DFT results

When the reaction [C6H6N]* + Ru(EtCp)(dmpd) → dmpd* + [C6H6N]Ru(EtCp) (Ru(EtCp)(dmpd) = (2,4-dimethylpentadienyl)(ethylcyclopentadienyl)ruthenium) at a full inhibitor layer of aniline (bound by aniline → C6H6N* + ½ H2; 5.4 per nm²) on bare Cu(111) (1.48 nm² cell, gas at 10 Pa) is calculated with transition-state theory on rev-vdW-DF2//r²SCAN+rVV10 (remark: not checked against measurements; a surface atom is drawn up, over an unknown barrier; from a constrained structure, not a true saddle; the final products' energy is unknown; with estimated vibrations), the log10(net TOF / s⁻¹) at 150 °C, without competing reactions is -41.0, the log10(net TOF / s⁻¹) at 250 °C, without competing reactions is -33.5 and the log10(net TOF / s⁻¹) at 350 °C, without competing reactions is -28.3.
When the reaction ZrCp(NMe2)3 → Zr(NMe2)3* + C5H5* (ZrCp(NMe2)3 = (cyclopentadienyl)tris(dimethylamido)zirconium) on clean TiN(100) surface (1.16 nm² surface unit cell, gas-phase pressure of 10 Pa) is calculated with transition-state theory on r²SCAN+rVV10 (remark: this method missed its lab check on sticking probabilities; crowded by its periodic images; from a constrained structure, not a true saddle; with estimated vibrations), the log10 of the pre-exponential factor for the reaction from the adsorbed state in s⁻¹ at 250 °C is 12.4 and the common logarithm of the forward reaction rate coefficient (per second, from the adsorbed state) at 250 °C is 1.1.
When the reaction Hf(NMe2)4 → C8H23HfN4* + H* (by C-H scission, on the surface's metal atoms; Hf(NMe2)4 = tetrakis(dimethylamido)hafnium) at a full inhibitor layer of (dimethylamino)trimethylsilane (bound by SiMe3(NMe2) → SiC3H9* + C2H6N*; 1.1 per nm²), less one molecule per cell, on Ru(0001) with O adatoms occupying 25% of the hcp hollow sites in a (2×2) array (1.76 nm² surface unit cell, gas-phase pressure of 10 Pa) is calculated with transition-state theory on rev-vdW-DF2//r²SCAN+rVV10 (remark: not checked against measurements; with estimated vibrations), the Arrhenius parameter Ea for the rate constant from the adsorbed state at 250 °C is 0.71 eV, the common logarithm of the forward reaction rate coefficient (per second, from the adsorbed state) at 250 °C is 6.3, the log10 of the backward rate constant (s⁻¹) at 250 °C is 6.1 and the log10 of the reactive sticking coefficient at 250 °C is 0.0.
We ran rev-vdW-DF2//r²SCAN+rVV10 on the reaction Ru(EtCp)* + H2 → RuH* + EtCpH on amorphous MoO3 with 4.1 OH per nm² (a model of molybdenum's native oxide), carrying the product of O-H* + Ru(EtCp)(NC4H4) → O-Ru(EtCp)* + pyrrole (simulation cell cross-section 1.46 nm²) (remark: not checked against measurements; its electronic state is in doubt; one patch of a glass that a learned potential made; the precursor's own reaction is doubtful) and found that its net reaction energy with reactants and products at infinite separation is 2.54 eV.
We ran ωB97M-V//r²SCAN+rVV10 on the reaction O-H* + Mn(iPr-amd)2 → O-Mn(iPr-amd)* + HiPr-amd (Mn(iPr-amd)2 = bis(N,N'-diisopropylacetamidinato)manganese) at a full inhibitor layer of (dimethylamino)trimethylsilane (bound by SiMe3(NMe2) + H* → SiC3H9* + C2H7N; 2.8 per nm²) on amorphous SiO2 with 4.1 OH per nm² (1.45 nm² cell) (remark: not checked against measurements; one patch of a glass that a learned potential made; the slab has a lower form) and found that its energy change of reaction from isolated reactants to adsorbed products is 0.61 eV and its net reaction energy with reactants and products at infinite separation is 0.20 eV.
We ran optB88-vdW//r²SCAN+rVV10 on the reaction Ru(tmm)(CO)3 → Ru(tmm)(CO)2* + CO (Ru(tmm)(CO)3 = tricarbonyl(trimethylenemethane)ruthenium) on bare amorphous HfO₂ surface (simulation cell cross-section 1.19 nm²) (remark: r2SCAN+rVV10 missed its lab check on barriers; one patch of a glass that a learned potential made) and found that its transition-state energy referenced to the reactants at infinite separation is 0.13 eV.
When (cyclopentadienyl)tris(dimethylamido)hafnium adsorbed on a full inhibitor layer of 1-octanethiol (bound by OctSH → C8H17S* + ½ H2; 6.1 per nm²), less one molecule per cell, on bare W(110) (1.48 nm² cell) is calculated with r²SCAN+rVV10, the shortest distance from the molecule's N to an inhibitor's H is 2.71 Å, the height of the precursor's Hf relative to the undisturbed layer's topmost non-H atom is 3.5 Å and the total Bader charge of the adsorbed molecule is 0.00 e.
When bis(cyclopentadienyl)cobalt adsorbed on disordered RuO₂ on Ru(0001) with an OH density of 3.8 nm⁻² (ruthenium native-oxide model) (simulation cell cross-section 1.57 nm²) is calculated with transition-state theory on optB88-vdW//r²SCAN+rVV10 (remark: not checked against measurements; crowded by its periodic images; its electronic state is in doubt; one patch of a glass that a learned potential made; the adsorbed molecule is an ion), the Arrhenius parameter Ea of molecular desorption at 250 °C is 2.20 eV, the log10 of the molecular desorption rate constant in s⁻¹ at 150 °C is -7.5, the log10 of the molecular desorption rate constant in s⁻¹ at 250 °C is -2.4, the log10 of the molecular desorption rate constant in s⁻¹ at 350 °C is 1.0 and the log10 of the molecular desorption rate constant in s⁻¹ at 450 °C is 3.4.
When HfCl4 adsorbed on a full inhibitor layer of 3-hexyne (bound by hexyne + H* → C6H11*; 2.7 per nm²) on W native oxide, modeled as a-WO₃ with 4.1 OH/nm² (1.46 nm² surface unit cell, gas-phase pressure of 10 Pa) is calculated with transition-state theory on r²SCAN+rVV10 (remark: not checked against measurements; one patch of a glass that a learned potential made; with estimated vibrations), the base-10 logarithm of the equilibrium fractional coverage of the intact adsorbate at 250 °C, without reactions is -7.7.
We ran optB88-vdW//r²SCAN+rVV10 on the reaction Mo(cht)(CO)2* + H2 → Mo(cht)(CO)(H2)* + CO on AlN(0001), with NH2 on three in four of the top Al atoms and NH3 on the rest, carrying the product of Mo(cht)(CO)3 → Mo(cht)(CO)2* + CO (simulation cell cross-section 1.00 nm²) (remark: not checked against measurements; the polar slab has an unscreened field) and found that its energy change of reaction from isolated reactants to adsorbed products is 1.39 eV, its net reaction energy with reactants and products at infinite separation is 1.65 eV and its product desorption energy is 0.26 eV.
We ran transition-state theory on ωB97M-V//r²SCAN+rVV10 on H2 adsorbed on β-Si3N4(0001) with 6.0 OH and 6.0 NH per nm², carrying the product of O-H* + RuCp2 → O-Ru(C5H5)* + CpH (1.50 nm² cell) (remark: not checked against measurements; the slab has a lower form) and found that its Arrhenius parameter Ea of molecular desorption at 250 °C is 0.47 eV, its log10 of the molecular desorption rate constant in s⁻¹ at 150 °C is 9.7, its log10 of the molecular desorption rate constant in s⁻¹ at 250 °C is 10.8, its log10 of the molecular desorption rate constant in s⁻¹ at 350 °C is 11.5 and its log10 of the molecular desorption rate constant in s⁻¹ at 450 °C is 12.0.
When the reaction [O]* + MoF6 → F* + [O]MoF5* at a full inhibitor layer of acetic acid (bound by AcOH → C2H3O* + O* + ½ H2; 3.9 per nm²) on pristine Mo(110) (simulation cell cross-section 1.54 nm²) is calculated with r²SCAN+rVV10 (remark: not checked against measurements; other bonds change too; what leaves is a radical), the net reaction energy with reactants and products at infinite separation is 3.68 eV.
When (1-ethyl-1,4-cyclohexadiene)(ethylbenzene)ruthenium adsorbed on amorphous Al₂O₃ slab terminated by 7.2 F per nm² (simulation cell cross-section 1.11 nm²) is calculated with rev-vdW-DF2//r²SCAN+rVV10 (remark: not checked against measurements; one patch of a glass that a learned potential made; the slab has a lower form), the molecular adsorption energy, E(surface + molecule) − E(surface) − E(molecule) is -1.30 eV.
When the reaction MoOCl4 → MoCl4* + O* on Si₀.₅Ge₀.₅(100)-(2×1) with the dangling bond of each dimer atom saturated by one H (simulation cell cross-section 1.22 nm²) is calculated with optB88-vdW//r²SCAN+rVV10 (remark: r2SCAN+rVV10 missed its lab check on barriers; a higher saddle may lie on the way; one random arrangement of the alloy; other bonds change too), the transition-state energy referenced to the reactants at infinite separation is 0.00 eV.
When the reaction Si-H* + Ru(dmbd)(CO)3 → Si-Ru(CO)3(dmbd·H)* (Ru(dmbd)(CO)3 = tricarbonyl(2,3-dimethylbutadiene)ruthenium) on silicon (100)-(2×1) surface in which every dimer carries one OH group and one hydrogen atom (OH always on the same side of the row) (simulation cell cross-section 1.18 nm²) is calculated with ωB97M-V//r²SCAN+rVV10 (remark: r2SCAN+rVV10 missed its lab check on barriers; the saddle may be that of another motion), the activation barrier relative to the adsorbed state is 1.60 eV and the transition-state energy referenced to the reactants at infinite separation is 0.88 eV.